DFT results

1. Sr3W2N6 in I4/mmm, No. 139, at the lattice parameters of Ca3W2N6: r2SCAN D(E) averaged from about 0.4 eV below to about 0.4 eV above E_F 0.084 states/eV per atom
2. Hf4CN3 in C2/c, No. 15, shear strain of +1.5% between the [010] and [100] directions: r2SCAN D(E) averaged from about 0.4 eV below to about 0.4 eV above E_F 0.255 states/eV per atom, E_strained − E_unstrained 1.481 meV per atom, shear stress component 2.710 GPa
3. NbRu2CoAl2 in Pmma, No. 51: LDA D(E) averaged from about 0.4 eV below to about 0.4 eV above E_F 0.391 states/eV per atom, largest local spin magnetic moment μ_spin 0.000 Bohr magnetons
4. Ti6O in P-31c, No. 163, (10-10)-plane biaxial strain: +3.6%: PBEsol D(E) averaged from about 0.4 eV below to about 0.4 eV above E_F 0.940 states/eV per atom, E_strained − E_unstrained 23.24 meV per atom, ⟨σ_∥⟩ (tension positive) 7.347 GPa
5. Lu2Fe17 in R-3m, No. 166: HSE06 D(E) averaged from about 0.4 eV below to about 0.4 eV above E_F 0.334 states/eV per atom, spin polarisation of the electronic states near the Fermi level -39.08 %, largest local spin magnetic moment μ_spin 3.003 Bohr magnetons
6. HfZrMoS6 in P312: vdW-DF-cx (remark: doubtful: a missing or small moment may come from starting with too little spin, or none) D(E) averaged from about 0.4 eV below to about 0.4 eV above E_F 0.631 states/eV per atom
7. Ti3MoAlCo in Amm2, No. 38: r2SCAN D(E) averaged from about 0.4 eV below to about 0.4 eV above E_F 0.679 states/eV per atom, spin polarisation of the electronic states near the Fermi level 14.71 %, largest local spin magnetic moment μ_spin 1.576 Bohr magnetons
8. HfCoGe in Pnma, No. 62: r2SCAN D(E) averaged from about 0.4 eV below to about 0.4 eV above E_F 0.654 states/eV per atom